Simulation summary

crystal, symmetry, case, method, remark, chromium-53 anisotropic hyperfine coupling T (A∥ = a_iso + 2T) [MHz]
rutile SnO2, P42/mnm, "Cr on Sn's site, charge 0, spin 1, about D2h symmetry, nucleus: Cr with 6 O at 1.93 to 1.96 Å, part of the defect and with the most spin", r²SCAN on HSE06 geometries, "transition-metal guests' couplings missed their lab check; the orbital term is left out, and may be large; in a test radical the isotropic part was over 25% off the all-electron value", -8.36